DFT results

3C-SiC in F-43m, no. 216, Na_{C}, charge state +3, off-center Na, free-carrier scattering neglected, defect concentration 1×10²⁰ cm⁻³
functional: r²SCAN + T-matrix and Boltzmann transport
remark: this method missed its lab check on dopants that give free carriers; the defect's scattering is probably a little low; rough, as an atom is too loosely held to be harmonic
avg. phonon-defect scattering rate (ΔIFC only, f = 2 THz): 670 ns⁻¹
avg. phonon-defect scattering rate (ΔIFC only, f = 3 THz): 44 ns⁻¹
avg. phonon-defect scattering rate (ΔIFC only, f = 4 THz): 21 ns⁻¹
avg. phonon-defect scattering rate (ΔIFC only, f = 6 THz): 64 ns⁻¹
avg. phonon-defect scattering rate (ΔIFC only, f = 8 THz): 140 ns⁻¹
avg. phonon-defect scattering rate (ΔIFC only, f = 12 THz): 140 ns⁻¹